First-principles data

Calculations on Ba2IrPtS6 (Fm-3m, cubic) with r²SCAN (remark: doubtful) yield a N(E) within ~0.2 eV of E_F of 1.287 states/eV per atom. With r²SCAN, we obtain for SmAg2Zn (C2/c, monoclinic) a N(E) within ~0.2 eV of E_F of 1.047 states/eV per atom, an electron spin polarization in an energy window around E_F of 59.40 % and a maximum spin magnetic moment on a single atom of 5.646 Bohr magnetons. Calculations on MoPt (Pmma) with MS0 yield a N(E) within ~0.2 eV of E_F of 0.603 states/eV per atom and a mean Fermi speed of 4.190 10⁵ m/s. With PBEsol, we obtain for Y4PdPtN4 (Cmmm, orthorhombic) a N(E) within ~0.2 eV of E_F of 0.102 states/eV per atom. With optPBE-vdW, we obtain for Ru3PtNiAl5 (P4mm, tetragonal) (strained +3% in shear between [001] and [100]) a N(E) within ~0.2 eV of E_F of 0.407 states/eV per atom. Calculations on Ba3Zn2Sn4 (C2/m, monoclinic) with r²SCAN yield a N(E) within ~0.2 eV of E_F of 0.255 states/eV per atom. Calculations on YHfNi2 (P4/mmm, tetragonal) (keeping the YHfIr2 lattice) with SOGGA yield a N(E) within ~0.2 eV of E_F of 0.703 states/eV per atom and a mean Fermi speed of 3.981 10⁵ m/s. With PBEsol, we obtain for Ca2LaPt2PdPb3 (Amm2, orthorhombic) a N(E) within ~0.2 eV of E_F of 0.557 states/eV per atom. Calculations on Rh3IrAl4 (P4/mmm, tetragonal) with AM05 yield a N(E) within ~0.2 eV of E_F of 0.290 states/eV per atom. Calculations on Pd7PbP2 (I4/mmm, tetragonal) (+2.4% (001) biaxial strain, out-of-plane dimension fixed) with PBEsol (remark: doubtful) yield a N(E) within ~0.2 eV of E_F of 0.474 states/eV per atom. Calculations on AuAg2Bi4 (C2/m, monoclinic) with r²SCAN yield a N(E) within ~0.2 eV of E_F of 0.397 states/eV per atom, a Hill-averaged shear modulus G_H of 10.01 GPa, a Young's modulus (Voigt–Reuss–Hill average) of 28.45 GPa, a ν_VRH of 0.421, a longitudinal sound speed in the polycrystalline material of 2.563 km s⁻¹ and a transverse sound velocity v_t of the polycrystalline aggregate of 0.947 km s⁻¹. With MS-PBEl, we obtain for CoMn (P3m1, trigonal) a N(E) within ~0.2 eV of E_F of 0.957 states/eV per atom, a mean Fermi speed of 2.916 10⁵ m/s, an electron spin polarization in an energy window around E_F of -15.89 % and a maximum spin magnetic moment on a single atom of 1.591 Bohr magnetons.